{"formula": "LaRhNiSi2", "sg": "I-4m2", "case": "(100)-oriented surface, 8.1-Å-thick slab", "xc": "DFT-r2SCAN", "electronic density of states near the Fermi level (within about 0.2 eV) [states/eV per atom]": 0.505}
{"formula": "L12 Pt3In", "sg": "Pm-3m", "case": "Ta substituting for In, 1 in 8", "xc": "PET-OMat-S (machine-learned potential)", "energy of substitution [eV]": -2.23}
{"formula": "Hf4C3S", "sg": "R-3m", "case": "neutral V_Hf (3-fold site), supercell size: 32 atoms, reference: pure elements", "xc": "r²SCAN-L", "remark": "doubtful: it includes the strain energy of another functional's geometry", "formation energy E_f [eV]": 2.59}
{"formula": "MnRhNiGa", "sg": "F-43m", "case": "(110)-oriented surface, 4.2-Å-thick slab", "xc": "DFT-HSE06", "net magnetic moment μ [Bohr magnetons per atom]": 1.35}
{"formula": "six-layer hexagonal BaRuO3", "case": "Sn_Ru (site 2 of 2), substitution level 1/6", "xc": "TM", "electronic density of states near the Fermi level (within about 0.4 eV) [states/eV per atom]": 0.638}
{"formula": "V2ZnN", "sg": "R-3m", "case": "(11-20)-oriented surface, 7.1-Å-thick slab", "xc": "SG4", "electronic density of states near the Fermi level (within about 0.2 eV) [states/eV per atom]": 0.702}
{"formula": "In2Al2GaP3S3", "sg": "Pmm2", "xc": "TASK", "orientationally averaged effective hole mass (harmonic average) [m_0]": 1.288}
{"formula": "Ag3Cu", "sg": "P4/nmm", "xc": "DFT-r2SCAN", "unit cell dimension a [Å]": 2.892, "lattice constant c [Å]": 15.15}